Crystal, Space group, System, Theory, Remark, Electron band mass [m₀], experiment
hexagonal In2SeS, P-6m2, -, PBE+D3(BJ), -, 0.10, -
Ca2PbBr6, P-3m1, -, PBEsol, -, 0.69, -
Na2SO4-V, -, -, r2SCAN, -, 0.53, -
LiAgTa2O6, R3, -0.5% biaxial strain in the (0001) plane, PBEsol, -, 0.87, -
monoclinic PbGeSiO6, P2, using the SnGeSiO6 cell parameters, optB88-vdW, -, 0.66, -
marcasite-type RuP2, Pnnm, +2% strain applied along the [100] axis, r2SCAN, -, 0.62, -
CaAl2SnO6, R32, at 15 GPa, r2SCAN, -, 0.38, -
8H-ZnS, -, -, PBEsol, -, 0.17, ZnS (hexagonal (C6v)): electron mass 0.28 m_e (single crystal)
tetragonal GeSi4C5, I-4m2, -, PBEsol, doubtful, 0.30, -
monoclinic CsH2SbO4, P2_1, -1.5% isotropic strain within the (001) plane, PBE, -, 0.63, -
Y2Mn2O7, Fd-3m, +1% biaxial strain in the (110) plane, PBEsol, doubtful, 1.09, -
ZnCdSeTe, Pmm2, -1% uniaxial strain along [010], PBEsol, -, 0.06, -
tetragonal MgSn3O4, P4mm, -, rev-vdW-DF2, -, 0.49, -
orthorhombic Ta3N5, Imm2, -, GLLB-SC, -, 1.56, -
Ba2CaTi3O9, P4/mmm, -, LDA, -, 0.56, -
orthorhombic Mg2Hg3Te5, Imm2, -, LDA, -, 0.03, -
orthorhombic Sb4S3Se3, Pmc2_1, "+3.6% strain along [001], no Poisson relaxation", PBEsol+D3, -, 0.36, -
tetragonal InGa2P3, I-4m2, shear strain of +2.25% between the [100] and [001] directions, GLLB-SC, doubtful, 0.14, -
orthorhombic BaPbTi2O6, Pmm2, +3% isotropic strain within the (100) plane, r2SCAN, doubtful: it relaxed to a cell whose proportions differ from the given one's by over 8%, 0.83, -
CdZnSe2, P-4m2, +1% biaxial strain in the (001) plane, r2SCAN, -, 0.11, -
monoclinic Sn3GeSi2N8, Pm, "(100)-plane biaxial strain: +1.5%, cell clamped out of plane", PBE, -, 0.20, -
anatase TiO2, -, +1% isotropic strain within the (110) plane, GFN1-xTB (tight binding), doubtful, 1.07, "unstrained TiO2 (anatase, I41/amd): electron mass 1 m_e (smallest effective mass, slightly oxygen-deficient)"
monoclinic In5AlP6, Pm, -, PBE, -, 0.07, -
orthorhombic LiScSe2, Imma, -, r2SCAN, -, 0.44, -
AlInN2, Cm, -, PBE, doubtful, 0.32, -
Y2Sc2InN5, R3m, "-4.5% biaxial strain in the (11-20) plane, other dimensions held", AM05, doubtful, 0.29, -
monoclinic GaAl4BN6, Cm, P = 3 GPa, PBE, -, 0.36, -
hexagonal B2NP, P-6m2, -, LDA, -, 0.08, -
orthorhombic InAl2N3, Cmc2_1, +1.5% strain applied along the [001] axis, r2SCAN+rVV10, -, 0.25, -
tetragonal TiSiC2, P-4m2, -, PBEsol, -, 0.50, -
KYO2, R-3m, on the lattice of KBiO2, PBE, -, 0.44, -
orthorhombic CsGeI2Br, Pmmm, "+2% strain along [100], no Poisson relaxation", GLLB-SC, doubtful, 0.25, -